Calculated properties

1. TaPd5 intermetallic (space group P2/m): r²SCAN atomic volume 15.2 A^3/atom
2. RbTcF6 (space group Fm-3m), +1% biaxial strain in the (110) plane: BEEF-vdW atomic volume 27.0 A^3/atom
3. BaAgS2 (barium silver sulfide) (space group P4/mmm): MACE-MPA-0 (machine-learned potential) atomic volume 26.6 A^3/atom
4. Mn2FeIn (space group P4/mmm): HSE (remark: doubtful) atomic volume 17.0 A^3/atom